formula  symmetry  theory  result
PtMoO5  P2_1/c, monoclinic  r2SCAN+rVV10  magnetic moment per atom 0.00 μ_B/atom
Ba2Ru2ZnSb4  P2/m, monoclinic  DFT (r2SCAN)  density 7.04 g cm⁻³; decomposition energy (negative if stable) 109 meV per atom; E_coh per atom 3.73 eV per atom; density of states at the Fermi level 0.30 per eV per atom
PbMgO(CO3)  Pnma, orthorhombic  hybrid DFT (HSE06)  E_form -1.80 eV per atom
Sr4Bi6O19  I23  r2SCAN+rVV10  volume 15.4 A^3/atom